- intermetallic Ba3Sr2In4 (P-3m1): MACE-MPA-0 (machine-learned potential) (remark: without LO-TO splitting) top zone-centre optical mode 111 cm^-1
- francium gallium sulfide FrGaS2 (C2/c), (001)-oriented surface, 8.2-Å-thick slab: DFT-HSE06 calculated band gap 3.61 eV
- ordered Sn0.4Ge0.2Si0.4 (100) surface (C2/m), 10.4 Å film with H-terminated surfaces: DFT-PBEsol distance between the slab's top and bottom atomic planes, not counting H 8.289 Å, d_min (non-H atoms only) 2.337 Å
- cesium copper oxide CsCu3O2 (P-3m1), substitutional Ni on the Cu site, 1 in every 18 substituted: DFT-PBEsol total spin moment m_s of the cell 1 μ_B, largest local magnetic moment (spin contribution) 0.596 μ_B
- scandium zinc nitride Sc3ZnN2 (P6_3/mmc), substitutional Cd on the Zn site, 1 in every 8 substituted: DFT-r2SCAN cell parameter a 3.195 Å, length of lattice vector c 19.55 Å, average nearest-neighbor distance at the 12-coordinate dopant site 3.119 Å, volumetric strain based on volume per atom 0.723 %
- Ba4O12Sc2SnTa (I4/mmm): SevenNet-l3i5 (machine-learned potential) polycrystalline transverse sound velocity 3.396 km s⁻¹, Debye temperature from elastic wave velocities 459.7 K
- rhodium platinum germanide RhPtGe2 (Pmn2_1), substitutional Ag on the Rh site, 1 in every 8 substituted: r2SCAN+rVV10 (remark: doubtful: it includes the strain energy of another functional's geometry) ΔE_sub 1.92 eV
- hafnium tantalum niobium nitride HfTa2Nb3N6 (P-6m2), substitutional Ti on the Ta site, 1 in every 8 substituted: DFT-HSE06 ΔE_sub -1.07 eV
- cesium lithium mercury selenide CsLiHgSe2 (I-4m2), substitutional Mg on the Li site, 1 in every 5 substituted: DFT-r2SCAN ΔE_sub 0.71 eV
- AsSi5Y8 (I-4), neutral Y monovacancy (site 1 of 2), 28-atom supercell, elemental reference states: DFT-r2SCAN formation enthalpy 2.81 eV
- Mg3Sc4Hf (P4/mmm): PET-MAD-S 1.6 (machine-learned potential) C44 47.43 GPa, polycrystalline Poisson's ratio ν (Hill average) 0.301, v_L (polycrystal) 4.716 km s⁻¹, polycrystalline transverse sound velocity 2.518 km s⁻¹, Debye temperature from elastic wave velocities 291.9 K
- ordered La2S0.5Se2.5 (Immm): mBEEF (remark: doubtful) harmonic average of the effective mass of holes over crystal directions 0.858 m_0
- intermetallic Ca2Pt2Sn (100) surface (Immm), 4.4-Å-thick slab: DFT-r2SCAN γ_surf 0.94 J/m²
- strontium tin sulfide SrSnS2 (Cm), (010)-oriented surface, 8.8-Å-thick slab: DFT-HSE06 calculated band gap 1.41 eV
- Ba2ThCu2Se5 (C2/m), (010) surface, 4.2 Å film: DFT-PBEsol γ_surf 0.55 J/m²
- orthorhombic FeSi2: AM05 calculated widest band gap in the vicinity of the Fermi level 0.714 eV, calculated highest occupied to lowest unoccupied eigenvalue gap 0.714 eV; vs observed: band gap 0.86 eV (β, 77 K, indirect, optical measurements)